First-principles data

crystal & symmetry & system & theory & remark & result \\
\hline
Co(0001) (clean surface) & - & reaction Mo(MeCp)(CO)2(NO) → Mo(MeCp)(CO)(NO)* + CO* (Mo(MeCp)(CO)2(NO) = dicarbonyl(methylcyclopentadienyl)(nitrosyl)molybdenum), 0.84 nm² periodic slab model & RPBE//r2SCAN+rVV10 & not checked against measurements & E(adsorbed products) − E(separated reactants) -0.60 eV \\
Hf₀.₅Zr₀.₅O₂ in the monoclinic P21/c phase, Al substituting on 3.12% of cation sites and F on 1.56% of anion sites & - & fully relaxed, single Zr₁₆Hf₁₅AlO₆₃F SQS & r2SCAN & - & mean strain-clamped static permittivity, electronic plus ionic 18.6; lowest principal low-frequency permittivity at constant strain, electronic plus ionic 15.4; middle principal static relative permittivity at fixed strain 19.5; highest principal static k value at fixed strain 20.8 \\
polar orthorhombic (Pca21) HfO2 with Y on 6.25% of the cation sites and Ta on 6.25% of the cation sites & - & stress-free, one quasi-random Hf28Y2Ta2O64 cell, single domain, axis 1 the long one and 3 along the polarization as counted from fluorite & r2SCAN+rVV10 & not checked against measurements & C44 96 GPa; C55 96 GPa; C66 137 GPa \\
SrTiO₃ & Pm-3m & cubic perovskite structure, in tension along [100], other stresses relaxed & r2SCAN & in r2SCAN the structure is unstable, or nearly so, even before it's strained & tensile Cauchy stress σ at a strain of 15% 22.6 GPa; tensile Cauchy stress σ at a strain of 17.5% 23.7 GPa; tensile Cauchy stress σ at a strain of 20% 24.3 GPa; tensile Cauchy stress σ at a strain of 22.5% 24.6 GPa; tensile Cauchy stress σ at a strain of 25% 24.6 GPa; tensile Cauchy stress σ at a strain of 27.5% 24.4 GPa \\
Si₃₆N₂₂C₂₈H₅₄ model of a-SiCN:H at 39 at% H & - & one N2 molecule & r2SCAN on r2SCAN+rVV10 geometries & not checked against measurements; the glass is a bond-switching model; in some cells the top is approximate, as no saddle converged, or a lower path may be missing & overall permeation barrier along the optimal minimum-energy path (MEP) through the glass, referenced to the isolated gas species (5-cell median) 0.70 eV; migration barrier from the lowest-energy site to the highest saddle point on the most favorable path through the glass, median across 5 simulation cells 0.65 eV \\
NH₂/NH-terminated β-Si₃N₄(0001) (6.0/6.0 per nm²) after swapping 0.7 NH₂ per nm² for F & - & reaction NH2(surface) + 1/2 F2(g) → F(surface) + 1/2 N2(g) + H2(g), in-plane supercell area: 1.50 nm2 & RPBE//r2SCAN+rVV10 & not checked against measurements & integral reaction energy at this coverage, averaged from zero coverage -3.04 eV \\
an O vacancy in a stack of monoclinic HfO2(010) between W(110) electrodes with 5.6 more O per nm² & - & 6.5 Å from the electrode's outer plane at interface 1, in the monoclinic HfO2, at a site bonded to 3 Hf, 9.4×10¹³ per cm² & r2SCAN & one site in one model; not checked against measurements & ΔE_f at the gate-electrode Fermi level, O₂ molecules as reference 6.76 eV; reaction energy for O scavenging from this site by the electrode, interstitial incorporation in its interior (negative = exothermic) 6.92 eV; E(O moved to nearer interface) − E(O at this site) 2.70 eV \\
amorphous InGaZnO₄ cooled from the melt at 270 K/ps & - & O vacancy holding one H (charge 0; as H on metal; the missing O was bonded to 1 In, 1 Ga and 2 Zn; nearest metals Zn at 1.7 Å, In at 2.1 Å, Ga at 2.3 Å, Zn at 2.4 Å and In at 3.4 Å) & LAK on r2SCAN geometries & not checked against measurements; a learned potential made the glass; it may ionize in a larger cell; this form is never the stable one in HSE06 & In, Ga and H hyperfine-induced ESR width (SD of the full spectrum about its centre) 189.5 mT; RMS field spread σ_B of the whole In, Ga and H EPR hyperfine pattern about its center of gravity (largest single-nucleus contribution excluded) 62.3 mT; unpaired-spin participation ratio relative to the cell size (about 170 atoms) 0.053 \\
the reaction IrCp(CO)2(g) + 1/4 CH3OH(g) → Ir(s) + CpH(g) + 9/4 CO(g) & - & - & r2SCAN+rVV10//rev-vdW-DF2 & this method missed its lab check, putting depositions too far uphill & reaction energy (electronic) 1.73 eV; Gibbs free energy of reaction at 200 °C and 1 bar partial pressure of each gas 0.20 eV; Gibbs free energy of reaction at 300 °C and 1 bar partial pressure of each gas -0.09 eV; Gibbs free energy of reaction at 400 °C and 1 bar partial pressure of each gas -0.37 eV \\
RuAl & Pm-3m & step along [1-10] on the (110) surface, unreconstructed, one layer high, from the vicinal (5 5 -1) surface with terraces 14.9 Å wide, second lowest-energy edge termination in PBEsol at midway chemical potentials, whose least coordinated atom is Ru with 7 neighbours, with 0.5 fewer Al atoms per period than the crystal and its terraces would have & r2SCAN+rVV10 on rescaled PBEsol geometries & run without spin, though a magnetic state lies lower; rough, as it depends on the slab's thickness; such dipoles came out smaller than the few measured ones & step dipole moment per repeat unit (positive when it reduces the work function) -0.028 D \\
amorphous AlN & - & reaction Al-N + NH3 → Al-NH2 + H-N of one molecule with one Al-N bond, at one 1.9 Å bond picked as typical, with the attacked Al bonded to 4 N, and the leaving N to 4 Al at angles of 112°, 116° and 121° to the bond & rev-vdW-DF2 on r2SCAN+rVV10 geometries & barely checked against measurements; a learned potential made the glass; other bonds change too; probably about 0.2 eV too low, to judge by coupled cluster on molecules; the search is unsure in glasses with a metal; next to no barrier is left with zero-point energy; the attacked bond doesn't fully break & activation barrier ΔE‡ referenced to the molecule's most stable precursor state at the bond 0.12 eV \\
monoclinic P21/c ZrO₂ with 3.12% cation-site Ba doping and 1.56% of O sites vacant for charge compensation & - & Zr₃₁BaO₆₃ SQS supercell, one configuration, matched to the polar phase's (001) plane at +1% biaxial strain, own lowest-energy orientation & r2SCAN & not checked against measurements & short lattice constant of the pseudocubic cell 5.125 angstrom; intermediate-length cell edge in the pseudocubic setting 5.284 angstrom; long-axis lattice parameter of the pseudocubic cell 5.361 angstrom \\
model SiOCH: methylated a-SiO₂, 2.8 Si-CH₃ nm⁻², 1.4 OH nm⁻² & - & imidazole adsorbed, A = 1.45 nm², P = 10 Pa & transition-state theory on HSE06-D3(BJ)//r2SCAN+rVV10 & not checked against measurements; one patch of a glass that a learned potential made; the slab may have a lower form & base-10 logarithm of the equilibrium fractional coverage of the intact adsorbate at 250 °C, without reactions -3.1 \\
OH-terminated m-ZrO₂(-111) (4.5 bridging OH nm⁻²) & - & Zr atom (in C7H12NOZr; bonded to O, N and 5 C, and to 2 O of the surface) of the adsorbed product of the step O-Zr(C5H5)(NMe2)2* + H2O → O-Zr(C5H5)(NMe2)(OH)* + HNMe2 (earlier: ZrCp(NMe2)3 binds at O-H and loses NMe2 as HNMe2), surface concentration Γ = 0.75 nm⁻² & r2SCAN+rVV10 & the product may have lower forms & bond distance R(Zr–O) 2.13 angstrom; bond distance R(Zr–N) 2.21 angstrom; shortest Zr–C bond 2.57 angstrom; maximum bond distance r_max(Zr–C) 2.60 angstrom; shortest Zr–O bond length to the surface 1.93 angstrom; maximum Zr–O bond distance to the substrate 2.19 angstrom \\
Ti₃B₄ & Immm & - & PBEsol & not checked against measurements & a-axis Drude plasma energy squared 25.8 eV²; squared Drude plasma frequency (ħω_p)² along b 12.0 eV²; square of the intraband plasma energy along the c axis 9.87 eV² \\
N in place of one Pt atom 4.0 Å below the Si-terminated PtSi(011) surface & - & axes b < a < c, N relaxes off the site & BEEF-vdW on rescaled rev-vdW-DF2 geometries & the same calculation in rev-vdW-DF2 missed its lab check on pure metals & reaction energy of N-for-Pt substitution by NH₃ gas, with 3/2 H₂(g) and solid Pt as by-products 2.16 eV \\
otherwise H-covered Si(001)-2×1, with one Ge atom just under the site & - & reaction Si2H6(g) → SiH3* + SiH3* (dissociative adsorption) at the two atoms of one dimer (bare Si and bare Si), 2.36 nm² cell & transition-state theory on r2SCAN+rVV10 & this method missed its lab check on barriers & log10(k/s⁻¹) from the adsorbed state at 800 °C 10.1; log10(k/s⁻¹) from the adsorbed state at 1000 °C 10.4 \\
Mo(110) (clean surface) & - & inhibitor layer of octylphosphonic acid (bound by OctPO3H2 → PC8H18O3* + ½ H2), 1.54 nm² periodic slab model & r2SCAN+rVV10 & this method missed its lab check on layers' densities and losses & full-layer coverage, until sites run out or further molecules gain over 2.0 eV less than the first 5.9 molecules per nm² \\
GaN & - & V_N–V_Ga center, total spin moment of 1 μB in the +1 charge state and 0 μB in the 0 charge state & HSE06 & - & (+1/0) level relative to the valence band maximum 1.23 eV; (+1/0) level's depth below the conduction band minimum 1.98 eV \\
LaRh₃ & R-3m & relaxed using the r2SCAN functional & PBEsol + Boltzmann transport with a constant mean free path & the same calculation in r2SCAN missed its lab check & 1/(e·abs(mean R_H)) at 295 K 13.2 ×10²² cm⁻³; 295 K Hall mobility per nm of MFP 0.387 cm² V⁻¹ s⁻¹ \\
NiAl & Pm-3m & relaxed [111] tensile loading at a fixed hydrostatic pressure of −2 GPa, stress and strain measured from equilibrium at that pressure & r2SCAN & past the first instability in r2SCAN & tensile Cauchy stress σ at a strain of 12.5% 21.8 GPa; tensile Cauchy stress σ at a strain of 15% 23.0 GPa; tensile Cauchy stress σ at a strain of 17.5% 23.7 GPa; tensile Cauchy stress σ at a strain of 20% 24.2 GPa; tensile Cauchy stress σ at a strain of 22.5% 24.5 GPa; tensile Cauchy stress σ at a strain of 25% 24.5 GPa \\
V_O–2H complex near the a-SiO₂/a-InGaZnO₄ interface in model 2 & - & 3.2 Å deep in a-InGaZnO₄, measured from interface 1 & r2SCAN & one site in one model; the passivant doesn't stay bonded at the defect; the defect moves or rebonds away from this site; an unsure charge correction; its depth differs with its charge; not checked against measurements & binding energy (positive if bound) relative to 2 separate atoms of interstitial H 5.0 Å into the amorphous InGaZnO₄, Fermi level at the CBM of amorphous InGaZnO₄ 1.02 eV \\
gas-phase dissociation MoCp → Mo + Cp & - & - & r2SCAN-D4//ωB97X-D3(BJ) & not checked against measurements & ΔE_diss(0 K) 2.09 eV \\
a-HfO₂ with a surface OH coverage of 6.7 per nm² & - & reaction O-H* + Ru(PhEt)(Et-chd) → O-Ru(PhEt)(Et-chd·H)* (Ru(PhEt)(Et-chd) = (1-ethyl-1,4-cyclohexadiene)(ethylbenzene)ruthenium), 1.19 nm² periodic slab model & optB88-vdW//r2SCAN+rVV10 & not checked against measurements; a structure isn't fully relaxed; one patch of a glass that a learned potential made & E(adsorbed products) − E(separated reactants) -1.10 eV \\